Computed values

DFT (LDA) predicts that 2H-WTe<sub>2</sub> (at a pressure of 4 GPa) has an average electron effective mass of 0.33 m0. r²SCAN+D4 gives Ba<sub>2</sub>Bi<sub>2</sub>O<sub>5</sub> (P2<sub>1</sub>/c, #14) (+1.5% uniaxial deformation along [010]) an average electron effective mass of 0.56 m0. r²SCAN+D3(BJ) predicts that C8H6N2O2Se4 (P-1) (+0.8% biaxial strain in the (100) plane) (remark: doubtful) has an average electron effective mass of 0.73 m0. SOGGA gives Pb<sub>2</sub>Cd<sub>3</sub>S<sub>3</sub>Se<sub>2</sub> (R3m, #160) an average electron effective mass of 0.21 m0. DFT (LDA) gives LiS (I4/mmm, #139) an average electron effective mass of 0.53 m0. DFT-r2SCAN predicts that Ba<sub>2</sub>SnTe<sub>3</sub> (C2/c, #15) (at a pressure of 3 GPa) (remark: doubtful) has an average electron effective mass of 0.51 m0. DFT-r2SCAN predicts that Ba<sub>4</sub>PBiO (I4mm, #107) has an average electron effective mass of 0.26 m0. WC gives B6NP5 (Pmm2) an average electron effective mass of 0.41 m0. PBEsol+D3(BJ) predicts that C3H8ClNO4 (P21/c) (at 4 GPa) has an average electron effective mass of 1.31 m0. vdW-DF-cx predicts that Sr<sub>2</sub>TeSe<sub>2</sub> (I4/mmm, #139) (at a pressure of 1 GPa) has an average electron effective mass of 0.28 m0. HISS predicts that α-O (C2/m, #12) has an average electron effective mass of 1.97 m0. DFT-r2SCAN predicts that BeCdHgSe<sub>3</sub> (Cm, #8) has an average electron effective mass of 0.11 m0. rVV10 predicts that C<sub>3</sub>H<sub>20</sub>N<sub>4</sub>O<sub>10</sub> (Fmm2, #42) (at a pressure of 1 GPa) has an average electron effective mass of 0.63 m0. GLLB-SC predicts that MgCd<sub>2</sub>Zn<sub>3</sub>S<sub>6</sub> (P3m1, #156) (+2% (11-20) biaxial strain) has an average electron effective mass of 0.20 m0. DFT-PBEsol predicts that HfO<sub>2</sub> (Pbca, #61) has an average electron effective mass of 0.90 m0. DFT-r2SCAN predicts that SiC<sub>2</sub>N<sub>4</sub> (Pn-3m, #224) (+2% (001) biaxial strain) (remark: doubtful) has an average electron effective mass of 0.79 m0. DFT-PBEsol predicts that LiTiIrSi (F-43m) has an average electron effective mass of 0.68 m0. DFT-r2SCAN gives Ba2SeH2 (I4/mmm) (+1.6% uniaxial strain along [100], other dimensions held) an average electron effective mass of 0.50 m0. DFT (LDA) predicts that CuAuAl<sub>2</sub>S<sub>4</sub> (I-4, #82) (at a pressure of 2 GPa) has an average electron effective mass of 0.18 m0. DFT-r2SCAN gives Cs<sub>2</sub>CaZn<sub>2</sub>S<sub>4</sub> (C2/m, #12) an average electron effective mass of 0.32 m0. SCAN gives Co<sub>4</sub>P<sub>4</sub>Se<sub>3</sub>S (R3, #146) an average electron effective mass of 2.91 m0. DFT-PBEsol predicts that CdN4H8Cl2 (C2/m) has an average electron effective mass of 0.91 m0. DFT-PBEsol predicts that K<sub>2</sub>Sn<sub>4</sub>SeS<sub>7</sub> (P1, #1) (+3% (010) biaxial strain, out-of-plane dimension fixed) has an average electron effective mass of 0.74 m0. DFT-r2SCAN predicts that LaYAl<sub>2</sub>O<sub>6</sub> (R32, #155) has an average electron effective mass of 1.17 m0. DFT-HSE06 gives monoclinic BiAcK₂S₄ (#10) (remark: doubtful) an average electron effective mass of 0.41 m0. DFT-PBEsol gives Cd<sub>3</sub>HfSe<sub>2</sub>Br<sub>6</sub> (P2<sub>1</sub>/c, #14) (using the Hg<sub>3</sub>HfSe<sub>2</sub>Br<sub>6</sub> cell parameters) (remark: doubtful) an average electron effective mass of 0.76 m0. DFT (LDA) gives C<sub>8</sub>H<sub>6</sub>N<sub>2</sub>S<sub>6</sub> (P2<sub>1</sub>/c, #14) an average electron effective mass of 0.96 m0. DFT-PBEsol gives NaLiBeGeSe4 (I-4) (+1% uniaxial strain along [001], other dimensions held) an average electron effective mass of 0.66 m0. DFT-PBEsol predicts that Ga<sub>2</sub>AlAs<sub>3</sub> (Cmc2<sub>1</sub>, #36) (ordering with Cmc21 symmetry, 33% of pairs unlike) has an average electron effective mass of 0.06 m0. DFT-HSE06 gives La<sub>4</sub>PdO<sub>8</sub> (Cmmm, #65) (remark: doubtful) an average electron effective mass of 1.32 m0. rVV10 predicts that Si<sub>2</sub>HCl<sub>5</sub> (P2<sub>1</sub>/c, #14) (+2.4% uniaxial deformation along [001]) (remark: doubtful) has an average electron effective mass of 1.96 m0. DFT-r2SCAN predicts that Cs<sub>2</sub>PbO<sub>2</sub> (P-1, #2) has an average electron effective mass of 0.77 m0.